{"compound": "Tl₆TaCl₁₂", "space_group": "R3̄", "method": "r2SCAN+rVV10", "computed SOC-corrected band gap [eV]": 0.00}
{"compound": "PbSn₂Se₃", "space_group": "P3̄m1", "method": "HSE06", "computed SOC-corrected band gap [eV]": 0.22}
{"compound": "CrSnSe₃", "space_group": "P2₁/m", "method": "r2SCAN+rVV10", "computed SOC-corrected band gap [eV]": 0.00}
{"compound": "RhPdSb4", "space_group": "P21/c", "method": "r²SCAN", "computed SOC-corrected band gap [eV]": 0.00}